Calculated properties

HfO2 in Pca21, Al on Hf's site next to N on O's site, in its lowest form at each charge | r2SCAN meta-GGA (remark: the supercell may bias an open shell's anisotropy; not checked against measurements) | slope of the formation energy with tensile biaxial strain in the (001) plane (charge +3, Fermi level at the valence band top): -72 meV/% | slope of the formation energy with tensile strain under uniaxial stress along [100] (charge +3, Fermi level at the valence band top): -59 meV/%
A-La2O3, Vac_O-Al_La, ground-state configuration in each charge state | r2SCAN meta-GGA (remark: the supercell may bias an open shell's anisotropy; not checked against measurements) | slope of the formation energy with tensile biaxial strain in the (001) plane (charge +1, Fermi level at the valence band top): 222 meV/% | slope of the formation energy with tensile strain under uniaxial stress along [100] (charge +1, Fermi level at the valence band top, minimum over orientations): -1 meV/% | slope of the formation energy with tensile strain under uniaxial stress along [100] (charge +1, Fermi level at the valence band top, maximum over orientations): 64 meV/%